DFT results

compound & space group & functional & result \\
\hline
Ba2CaIn2As4 & C2/m & r2SCAN+rVV10 & cell volume per atom 29 A^3/atom \\
Na$_{2}$PdPtIn$_{4}$ & Amm2, orthorhombic & DFT (r2SCAN) & spectral reflectance R(λ) at 450 nm 56 %; spectral reflectance R(λ) at 550 nm 63 %; spectral reflectance R(λ) at 633 nm 68 %; spectral reflectance R(λ) at 650 nm 68 % \\
Cu$_{3}$Mn(PO$_{4}$)$_{4}$ & Pm, monoclinic & r2SCAN+U & μ_0M_s 0.15 T; spin polarization ratio at the Fermi level 59 % \\
CaZn$_{2}$Bi$_{2}$ & P-3m1, trigonal & r2SCAN+rVV10 & total DOS at the Fermi energy calculated with SOC 0.05 per eV per atom \\
La$_{3}$YPd$_{12}$ & P4/mmm, tetragonal & DFT (r2SCAN) & spectral reflectance R(λ) at 450 nm 52 %; spectral reflectance R(λ) at 550 nm 51 %; spectral reflectance R(λ) at 633 nm 49 %; spectral reflectance R(λ) at 650 nm 48 % \\
KNpGeBr6 & P-31c & r2SCAN+U & electron occupation of the 3p subshell per potassium atom 6.0; normalized first moment of the occupied K 3p projected density of states about the VBM -13.23 eV; electron occupation of the 6d subshell per neptunium atom 1.7; electron occupation of the 5f subshell per neptunium atom 4.2; normalized first moment of the occupied Np 5f projected density of states about the VBM -0.31 eV; electron occupation of the 4s subshell per germanium atom 2.0 \\
Fe$_{6}$O$_{7}$F$_{5}$ & Pm, monoclinic & r2SCAN+U & effective electron mass in the b direction 0.76 m_0; conduction-band effective mass along the [101] axis 1.1 m_0; conduction-band effective mass along the [10−1] axis 12 m_0 \\
Sr$_{10}$N$_{5}$BrCl$_{4}$ & R-3m, rhombohedral & r2SCAN shifted to the HSE06 gap & ordinary refractive index at 589 nm 2.16; real part of the refractive index for E ∥ c at 589 nm 2.17 \\
PrNi$_{2}$Sb$_{2}$ & I4/mmm, tetragonal & DFT (r2SCAN) & ρ × λ (worst axis) 18.3 ×10⁻¹⁶ Ω m² \\
Ba$_{3}$SnI$_{8}$ & C222, orthorhombic & r2SCAN+rVV10 & minimum tin–iodine bond distance d$_{min}$ 3.19 Å; minimum barium–iodine bond distance d$_{min}$ 3.37 Å \\
C$_{19}$H$_{18}$O$_{2}$ & Cc, monoclinic & r2SCAN with spin–orbit coupling & VB spin splitting 0.00 meV; spin splitting of the conduction band 0.00 meV \\
RhGaSb & F-43m, cubic & DFT (r2SCAN) & shear modulus μ 25.3 GPa; Young's modulus 71.0 GPa; Poisson's ratio σ 0.40; D$_{calc}$ 8.50 g/cc; bulk modulus B 124 GPa; universal elastic anisotropy (A$_{U}$) 0.02 \\
Ba$_{6}$IrP$_{2}$I$_{3}$ & C2/m, monoclinic & r2SCAN+rVV10 & electron occupation of the 5p subshell per iodine atom 5.7; normalized first moment of the occupied I 5p projected density of states about the VBM -3.29 eV \\
K$_{2}$Zn$_{3}$(SeO$_{3}$)$_{4}$ & C2/c, monoclinic & DFT (r2SCAN) & electron effective mass for density of states calculations 8.5 m_0; conduction-band effective DOS at 300 K 6.2e+20 cm^-3; energy separation to the next conduction band 0.00 eV; valence-band hole effective mass 8.4 m_0; valence band DOS mass 8.6 m_0; effective density of states in the valence band at 300 K 6.4e+20 cm^-3 \\
Ra2PtThO6 & Fm-3m & DFT (r2SCAN) & energy above hull (E$_{hull}$) 0.0 meV per atom; atomization energy per atom 5.82 eV per atom; D$_{calc}$ 10.13 g/cc; ΔH$_{f}$ (incl. SOC) -2.674 eV per atom \\
NH$_{4}$Fe(HAsO$_{4}$)$_{2}$ & P-1, triclinic & hybrid DFT (HSE06) & max. abs. magnetic moment per Fe atom (within atomic spheres) 4.07 Bohr magnetons \\
MnIn2CrO6 & P1 & r2SCAN+U shifted to the HSE06 gap & n$_{∞}$ 2.16; clamped-ion dielectric permittivity ε(∞) 4.69; refractive index at 589 nm 2.26; Δn (long-wavelength limit) 0.161; optical anisotropy Δn (589 nm) 0.217; Abbe coefficient 12 \\
ZnInVO4 & C2/m & r2SCAN+U & D$_{calc}$ 5.99 g/cc \\
CaCO3 & P21 & hybrid DFT (HSE06) & calculated energy band gap 7.0 eV \\
Tl2ZnVF6 & Fm-3m & r2SCAN+U & electron effective mass for density of states calculations 0.66 m_0; conduction-band effective DOS at 300 K 1.3e+19 cm^-3; splitting between the lowest CB and the next like-spin CB 1.45 eV; ΔE from CBM to opposite-spin CBM 0.15 eV; valence band DOS mass 35 m_0; effective density of states in the valence band at 300 K 5.1e+21 cm^-3 \\
PdSbO$_{4}$ & P2/c, monoclinic & DFT (r2SCAN) & electric field gradient V$_{zz}$ at Sb -2.90 ×10²¹ V/m²; η of the EFG at Sb 0.63; Sb NQCC (absolute value) 38.1 MHz; highest Sb NQR frequency 10.7 MHz \\
NiPd$_{14}$Pt & Amm2, orthorhombic & DFT (r2SCAN) & plasma energy 4.54 eV; Fermi velocity v$_{F}$ (rms) 3.17 ×10⁵ m/s; interconnect figure of merit ρλ 10.1 ×10⁻¹⁶ Ω m²; ω$_{p}$,min 3.85 eV; highest plasma frequency ω$_{p}$ in any direction 4.94 eV; product of bulk resistivity and mean free path (ρ$_{0λ}$) along the optimal axis 8.96 ×10⁻¹⁶ Ω m² \\
CsMo$_{2}$O$_{2}$(PO$_{4}$)(P$_{2}$O$_{7}$) & P2/c, monoclinic & r2SCAN+U & m$_{e}$* at 5° from a 11 m_0; electron effective mass at 5° from c* 31 m_0 \\
Sc$_{2}$RhGa & Fm-3m, cubic & DFT (r2SCAN) & spectral reflectance R(λ) at 450 nm 41 %; spectral reflectance R(λ) at 550 nm 26 %; spectral reflectance R(λ) at 633 nm 34 %; spectral reflectance R(λ) at 650 nm 37 % \\